DFT results

Q: What does r2SCAN+rVV10 give for the (001) surface of UO2(SO4) (C2/m)?
A: The γ_surf is 0.13 J m⁻².

Task: estimate the DFT-r2SCAN result for the (100) facet of GaMn5N2 (No. 65).
Answer: γ_surf 1.08 J m⁻²

Task: estimate the DFT-r2SCAN result for the (110) facet of AuGaO2 (No. 131).
Answer: γ_surf 0.56 J m⁻²

Task: estimate the DFT-r2SCAN result for the (01-1) facet of O8SSb2Te (No. 2).
Answer: γ_surf 0.38 J m⁻²

Q: What does DFT-r2SCAN give for the (0001) facet of rhombohedral BiFeO3 (remark: may be polar)?
A: The γ_surf is 1.02 J m⁻².

Task: estimate the DFT-r2SCAN result for the (10-1) facet of Al7In5S18 (No. 1).
Answer: γ_surf 0.49 J m⁻²

Task: estimate the r2SCAN+rVV10 result for the (112) facet of Hg5In2Te8 (No. 119).
Answer: γ_surf 0.31 J m⁻²

Task: estimate the DFT-r2SCAN result for the (10-11) surface of Mg3Ta4O12F2 (P3).
Answer: γ_surf 1.20 J m⁻²

Task: estimate the DFT-r2SCAN result for the (021) facet of La23O48Ru (No. 6).
Answer: γ_surf 0.72 J m⁻²

Q: What does DFT-r2SCAN give for the (100) facet of As5Lu3O12 (No. 1) (remark: may be polar)?
A: The γ_surf is 0.72 J m⁻².

Q: What does r2SCAN+rVV10 give for the (100) surface of Pt7Te (Fm-3m) (another cut)?
A: The γ_surf is 1.36 J m⁻².

Q: What does r2SCAN+rVV10 give for the (210) facet of Cs8I6Pd (No. 221) (remark: perhaps lowered by a distortion)?
A: The γ_surf is 0.26 J m⁻².

Task: estimate the DFT-r2SCAN result for the (0001) facet of GdLa (No. 194).
Answer: γ_surf 0.78 J m⁻²

Task: estimate the DFT-r2SCAN result for the (101) facet of Ca3O12SiTa2Zn2 (No. 142) (remark: may be polar).
Answer: γ_surf 1.66 J m⁻²

Q: What does DFT-r2SCAN give for the (110) surface of Y2MgHfS6 (P21/c)?
A: The γ_surf is 0.73 J m⁻².

Task: estimate the r2SCAN+rVV10 result for the (0001) facet of AuCoO2 (No. 194) (no spin).
Answer: γ_surf 2.53 J m⁻²

Task: estimate the DFT-r2SCAN result for the (170) facet of CuGa2Mg (No. 63).
Answer: γ_surf 1.00 J m⁻²

Q: What does DFT-r2SCAN give for the (101) facet of O5V2 (No. 99)?
A: The γ_surf is 0.30 J m⁻².

Task: estimate the DFT-r2SCAN result for the (101) facet of CoSiZr (No. 62).
Answer: γ_surf 1.95 J m⁻²

Q: What does DFT-r2SCAN give for the (331) facet of AuCaSb (No. 216)?
A: The γ_surf is 0.82 J m⁻².

Task: estimate the DFT-r2SCAN result for the (10-10) facet of AlGe3Ni5 (No. 193) (no spin).
Answer: γ_surf 0.95 J m⁻²

Task: estimate the r2SCAN+rVV10 result for the (100) surface of InTh5Te4 (P2/m).
Answer: γ_surf 1.09 J m⁻²

Q: What does r2SCAN+rVV10 give for the (201) facet of As2P2S7 (No. 14)?
A: The γ_surf is 0.19 J m⁻².

Task: estimate the r2SCAN+rVV10 result for the (10-13) facet of As2CuLiSr2 (No. 187).
Answer: γ_surf 0.99 J m⁻²

Task: estimate the r2SCAN+rVV10 result for the (2-1-12) facet of HfN6Sc6Zr2 (No. 162).
Answer: γ_surf 1.66 J m⁻²

Task: estimate the r2SCAN+rVV10 result for the (100) facet of bytízite (Cu3SbSe3).
Answer: γ_surf 0.40 J m⁻²

Task: estimate the DFT-r2SCAN result for the (0001) facet of Ni5Pt3 (No. 166).
Answer: γ_surf 1.91 J m⁻²

Task: estimate the DFT-r2SCAN result for the (110) surface of rutile TiO2 (P42/mnm).
Answer: γ_surf 0.79 J m⁻²
Measurements on TiO2 (rutile, P42/mnm) find a mean surface energy of 2.2 J/m² (surface enthalpy).

Task: estimate the DFT-r2SCAN result for the (221) facet of InMnNi2 (No. 225).
Answer: γ_surf 1.67 J m⁻²

Q: What does DFT-r2SCAN give for the (112) facet of B2CoNiTaW (No. 31) (no spin)?
A: The γ_surf is 3.36 J m⁻².

Q: What does DFT-r2SCAN give for the (115) surface of Ca2MgPd13Si2 (P4/mmm)?
A: The γ_surf is 1.35 J m⁻².

Q: What does DFT-r2SCAN give for the (001) surface of BaCaPd4Si4 (P4/mmm)?
A: The γ_surf is 0.84 J m⁻².